DFT results

Formula, Case, Theory, Remark, Result
polar orthorhombic (Pca21) ZrO2 with Ba on 6.25% of the cation sites and Nb on 12.5% of the cation sites, "stress-free, one quasi-random Zr26Nb4Ba2O64 cell, uniform polarization reversal through the tetragonal structure", r2SCAN+rVV10, -, volume per cation site (at the transition state) 34.89 Å³; calculated band gap (at the transition state) 3.2 eV
4H-CSi, "scandium-fluorine pair (Sc_Si–F_i), most stable geometry for each charge state", r2SCAN meta-GGA, not checked against measurements, "relaxation volume (charge 0) 19.8 Å³; slope of the formation energy with tensile biaxial strain in the (001) plane (charge 0) -427 meV/%; slope of the formation energy with tensile strain under uniaxial stress along [100] (charge 0, minimum over orientations) -172 meV/%; slope of the formation energy with tensile strain under uniaxial stress along [100] (charge 0, maximum over orientations) -169 meV/%"
AlN(0001) otherwise covered with H, "reaction B(C2H5)3(g) + NH2* → NH(B(C2H5)2)* + C2H6(g) (exchange with a surface group; the two bonds swap partners) at a surface Al atom, H on three top atoms in four, a neighbouring Al bears H, 1.00 nm² cell", HSE06-D3(BJ)//r2SCAN+rVV10, "its k-points omit Γ, so the gap may be too wide; the surface rearranged as it relaxed", "calculated gap of the thin slab with its surface states (before the step) 5.01 eV; highest occupied level of the slab (before the step, relative to vacuum) -8.07 eV; lowest unoccupied level of the slab (before the step, relative to vacuum) -3.06 eV; calculated gap of the thin slab with its surface states (at the transition state) 3.64 eV; calculated gap of the thin slab with its surface states (after the step, with any gaseous product gone) 4.73 eV; highest occupied level of the slab (after the step, with any gaseous product gone, relative to vacuum) -7.63 eV"
Si, "sulfur-sulfur pair (S_Si–S_Si), charge +1, spin 1/2, about D3d symmetry, nucleus: Si with 4 Si at 2.35 to 2.37 Å, 5.91 Å from the atom with the most spin, mean of 12 alike", r2SCAN on HSE06 geometries, probably depends on the cell's size; sensitive to the k-mesh; the isotropic part lacks core polarization, isotropic ²⁹Si hyperfine coupling a -10.3 MHz; axial ²⁹Si hyperfine coupling b (A∥ = a + 2b) -0.40 MHz
near-interface Si dangling bond with three O neighbours in SiO2/Si(001) (model 2), "2.6 Å into the amorphous SiO2 from interface 1, total charge +1, reaction: Si-H → bare Si + H on a nearby anion", r2SCAN + harmonic transition-state theory, "one path at one site in one model; the products have a lower arrangement; only H's modes are counted, with one too many at the saddle; no tunnelling; the same calculation in HSE06 missed its lab check", "kinetic isotope effect on the reverse rate, hydrogen over deuterium (at 125 °C) 2.4; kinetic isotope effect on the reverse rate, hydrogen over deuterium (at 400 °C) 1.5"
amorphous indium zinc oxide with an atomic In:Zn ratio of 1:3, "O atom (bonded to 1 In and 3 Zn; 2.78 Å from the defect) at an O vacancy (charge 0; the missing O was bonded to 1 In and 3 Zn; nearest metals Zn at 1.5 Å, Zn at 1.5 Å, In at 2.1 Å, Zn at 2.5 Å and Zn at 3.0 Å)", r2SCAN meta-GGA, such values missed their lab check; a learned potential made the glass; it may ionize in a larger cell, quadrupole coupling C_Q of ¹⁷O -3.29 MHz; field-gradient asymmetry η 0.45
hexagonal La2O3, "aluminum-fluorine pair (Al_La–F_O), charge 0, spin 1/2, on the O site with 6 La at a mean 2.73 Å, about C1 symmetry, nucleus: F with 5 La at 2.56 to 2.91 Å and 1 O at 2.94 Å, part of the defect, 2.72 Å from the atom with the most spin", r2SCAN on HSE06 geometries, the cell is far too small for this state; in a test radical the isotropic part was over 25% off the all-electron value, isotropic ¹⁹F hyperfine coupling a 6.65 MHz; axial ¹⁹F hyperfine coupling b (A∥ = a + 2b) 0.49 MHz
SiH2Cl2* → SiH2Cl* + Cl* on Si-terminated tetragonal WSi2(112) with 14.5 preadsorbed Si atoms/nm², slab area 1.24 × 10⁻¹⁴ cm² per cell, rev-vdW-DF2, not checked against measurements; the surface itself rearranges; the layer rearranges into a lower form than its reference; an adsorbed state may be short-lived; the search may have missed a lower arrangement of the layer, reaction energy (each species adsorbed separately) -1.26 eV